Computed values

formula; space group; method; result
Y-Sn-Bi compound YSnBi2; P4/mmm; r2SCAN+rVV10; g(EF) 0.49 per eV per atom
F8H2PdTl; P-1; r2SCAN+rVV10 shifted to the HSE06 gap; "calculated offset of the absorption onset above the band gap 0.25 eV; threshold energy for direct absorption of 10 per micrometer 2.98 eV; α_direct at λ = 589 nm 0.00 per μm; ideal solar cell efficiency for a 0.5 μm thick absorber with direct absorption only 6.0 %"
LaSc5Zn4; P4/mmm; r²SCAN; "hyperbolic spectral bandwidth Δ(ħω) 0.00 eV; average interband contribution to Im(ε) in the 800–2500 nm range 24"
orthorhombic yttrium pentaphosphate; -; r²SCAN; "average Y Bader charge 2.45 e; average P Bader charge 3.88 e; average O Bader charge -1.56 e"
lithium palladium rhodium fluoride (Li2PdRhF8); Cmmm; r²SCAN; "E_hull 16 meV/atom; cohesive energy per atom 3.81 eV per atom; crystallographic density Dx 4.60 g cm⁻³"
iridium tungsten selenide (IrWSe4); Cm; r2SCAN+rVV10; modulus of the W atomic spin moment with SO coupling 0.42 Bohr magnetons
yttrium palladium boride (Y2Pd6B); Fm-3m; r²SCAN; "average volume of yttrium atoms by Bader partitioning 13.6 Å3; average volume of palladium atoms by Bader partitioning 18.6 Å3; average volume of boron atoms by Bader partitioning 6.8 Å3"
yttrium manganese chromium oxide (YMnCrO6); P-31c; r2SCAN+U; electron effective mass 4.30 m₀
C9H10ClNO5S; P-1; r2SCAN+rVV10; "dNN(H–O) 1.02 angstrom; dNN(C–H) 1.08 angstrom; dNN(C–O) 1.22 angstrom; dNN(O–N) 1.23 angstrom; shortest C–C bond length 1.38 angstrom; dNN(O–S) 1.52 angstrom"
Mn-Pd-Zn compound MnPd6Zn; P4/mmm; r²SCAN; "average Mn Bader charge 0.98 e; average Pd Bader charge -0.26 e; average Zn Bader charge 0.57 e"
NiO6SbZn2; P21/m; r2SCAN+U; ΔHf -1.42 eV per atom
BaPbF6 (barium hexafluoroplumbate); R-3; r²SCAN; "modulus of rigidity (G) 23.9 GPa; Young's modulus (Y) 60.3 GPa; Poisson's ratio 0.26; crystallographic density Dx 6.32 g cm⁻³; inverse volume compressibility 42.1 GPa; elastic anisotropy index Aᵁ 1.3"
B12BrH12K3; R-3m; r2SCAN+SOC; "valence-band spin splitting 0.00 meV; valence-band spin-splitting constant 0.00 eV Å; magnitude of the conduction-band spin splitting 0.00 meV; linear spin-splitting coefficient of the conduction band 0.00 eV Å"
Ta-W-Mo-Mn compound TaWMoMn; F-43m; r²SCAN; "CIELAB lightness L* 82; CIE a* 3; CIELAB b* (+ yellow, − blue) 1; chroma C* 3"
Sr-Cu-Al compound SrCu2Al2; I4/mmm; r²SCAN; atomic volume 19.1 Å³/atom
Sc6O; Pnma; r²SCAN; dNN(Sc–O) 2.21 angstrom